First-principles data

optB86b-vdW run on 1L-GaS on polar 1L-CuBiP₂S₆, √3×√3-on-1×1 heterostructure, rotation angle θ = 30°, misfit strain in the polar layer, which is polarized away from the GaS on its Cu-free side (remark: not checked against measurements) finished: vdW gap d_vdW (atomic plane to atomic plane) = 3.120 Å, ΔV (vacuum above minus vacuum below) = -0.281 V
LDA run on bilayer In₂S₃ in the α-In₂Se₃ structure with oppositely polarized layers (octahedral sides inward, AbBcA BaCcB stacking), out-of-plane pressure of 1 GPa, stacking labeled bottom to top, anions in uppercase (remark: not checked against measurements; a layer's own planes slip at some shifts, so it may keep its form only by symmetry) finished: vdW gap d_vdW (atomic plane to atomic plane) = 2.625 Å, potential step ΔV (upper minus lower vacuum) = 24.4 mV, frequency of the shearing vibration between rigid layers = 19.9 cm⁻¹, interlayer breathing frequency ω_LB in the rigid-layer model = 33.4 cm⁻¹, avg. ESP at upper-layer atoms minus avg. ESP at lower-layer atoms = 24.2 mV
r²SCAN+rVV10 run on bilayer of PtSSe (S-Pt-Se from the bottom) on PtSSe (Se-Pt-S from the bottom) in AcB CaB stacking, stacking sequence read from the bottom up, capital letters denote anions (remark: not checked against measurements) finished: vdW gap d_vdW (atomic plane to atomic plane) = 2.822 Å, potential step ΔV (upper minus lower vacuum) = -96.5 mV, frequency of the shearing vibration between rigid layers = 18.6 cm⁻¹, interlayer breathing frequency ω_LB in the rigid-layer model = 28.4 cm⁻¹, avg. ESP at upper-layer atoms minus avg. ESP at lower-layer atoms = -88.2 mV, interlayer electron transfer (bottom to top) = 3.51 ×10¹² cm⁻²